Simulation summary

reaction Rh(hfac)(CO)2(g) + 7/4 O3(g) → Rh(s) + 5/4 CF4(g) + 23/4 CO(g) + 7/4 O2(g) + HF(g), hfac: hexafluoroacetylacetonate | RPBE//rev-vdW-DF2 (remark: this method missed its lab check, putting depositions too far uphill) | ΔE_rxn (electronic) -2.91 eV | reaction free energy ΔG(T = 200 °C, pi = 1 bar for each gas) -8.46 eV | reaction free energy ΔG(T = 300 °C, pi = 1 bar for each gas) -9.52 eV | reaction free energy ΔG(T = 400 °C, pi = 1 bar for each gas) -10.57 eV
reaction WBr₅(g) + 5/2 CH₃OH(g) → W(s) + 5/2 HCHO(g) + 5 HBr(g) | rev-vdW-DF2 (remark: this method missed its lab check, putting depositions too far uphill) | ΔE_rxn (electronic) 3.82 eV | reaction free energy ΔG(T = 200 °C, pi = 1 bar for each gas) 0.56 eV | reaction free energy ΔG(T = 300 °C, pi = 1 bar for each gas) 0.04 eV | reaction free energy ΔG(T = 400 °C, pi = 1 bar for each gas) -0.48 eV